DFT results

At the hybrid DFT (HSE06) level, cubic perovskite BaNiO3 in Pm-3m (on the lattice of SrNiO3) shows a calculated energy gap of 0.00 eV.

At the DFT (PBEsol) level, PtPd2NiGe4 in Pm (+3% uniaxial strain along [001]) shows a calculated energy gap of 0.00 eV.

At the hybrid DFT (HSE06) level, MgCo2Si in Fm-3m shows a calculated energy gap of 0.00 eV.

At the DFT (PBEsol) level, NaO4Cl in P42/nmc shows a calculated energy gap of 5.08 eV.